{"compound": "AlH3/Pt(111) adsorption system", "method": "rev-vdW-DF2", "change in zero-point energy upon adsorption [eV]": 0.06, "sum of net atomic Bader charges over the adsorbate [e]": 1.22, "adsorption-induced work function change at a coverage of one adsorbate per 1.29 nm² [eV]": -0.66, "highest-frequency harmonic mode of the adsorbate [cm^-1]": 1808}
{"compound": "cyclo[CH(CH3)CH2CH2CH2CH2] adsorbed on Rh(100)", "method": "rev-vdW-DF2", "change in zero-point energy upon adsorption [eV]": -0.09, "sum of net atomic Bader charges over the adsorbate [e]": 0.03, "adsorption-induced work function change at a coverage of one adsorbate per 1.16 nm² [eV]": -0.64, "highest-frequency harmonic mode of the adsorbate [cm^-1]": 2997}
{"compound": "adsorbed AlCl2I on the Al-terminated ZrAl3(110) slab in the D0₂₃ structure", "method": "rev-vdW-DF2", "change in zero-point energy upon adsorption [eV]": 0, "sum of net atomic Bader charges over the adsorbate [e]": -1.28, "adsorption-induced work function change at a coverage of one adsorbate per 1.47 nm² [eV]": 0.30, "highest-frequency harmonic mode of the adsorbate [cm^-1]": 374}
{"compound": "Hacac adsorbed on Al/Cu-terminated θ-CuAl2(101)", "system": "Hacac: acetylacetone (enol)", "method": "rev-vdW-DF2", "change in zero-point energy upon adsorption [eV]": -0.02, "sum of net atomic Bader charges over the adsorbate [e]": -1.74, "adsorption-induced work function change at a coverage of one adsorbate per 1.41 nm² [eV]": -0.65, "highest-frequency harmonic mode of the adsorbate [cm^-1]": 3507}
{"compound": "SiBr3I* on Si-terminated HfSi(210) (cell axes b < c < a)", "method": "rev-vdW-DF2", "remark": "an adsorbate has partly split; a pose with a barely broken bond is lower; some starts fell apart, so it may be short-lived", "change in zero-point energy upon adsorption [eV]": -0.03, "sum of net atomic Bader charges over the adsorbate [e]": -1.10, "adsorption-induced work function change at a coverage of one adsorbate per 1.07 nm² [eV]": 0.84, "highest-frequency harmonic mode of the adsorbate [cm^-1]": 360}